First-principles data

HSE06 on r2SCAN geometries run on InGaZnO4 in the amorphous phase, O atom (bonded to 1 In and 2 Ga; 3.09 Å from the defect) at interstitial H (charge -1; as H on metal; nearest metals Ga at 1.8 Å, In at 2.0 Å, Zn at 2.3 Å, Ga at 2.9 Å and In at 3.2 Å) (remark: such values missed their lab check; a learned potential made the glass; usually not the lowest form at this charge; includes a lasting rearrangement of the glass) finished: quadrupole coupling C_Q of ¹⁷O = 4.00 MHz